DFT results

formula, symmetry, system, method, remark, hole mass (harmonic mean over directions) [m_e]
LaSiGeTaO8, "I-4m2, no. 119", (100) in-plane biaxial strain of +0.75%, AM05, -, 0.945
ordered CdS0.2Se0.8, "R3m, no. 160", -, LDA, -, 0.122
Sn2BiPCl2, -, two-dimensional (2D) nanosheet, PBEsol, -, 0.112
aphthitalite (K3NaS2O8), -, 5 GPa, PBEsol, doubtful, 3.789
moschelite (HgI), I4/mmm, +0.75% uniaxial strain along [100], BLYP+D3(BJ), doubtful: the gap is so narrow that the bands may be inverted, 0.354
AsTaO4, "Cmmm, no. 65", -, PBE, doubtful, 1.941
Al3P2As, P3m1, -, PBE, -, 0.315
copper scandium aluminum oxide Cu2ScAlO4, "P-3m1, no. 164", -, PBE, doubtful, 2.209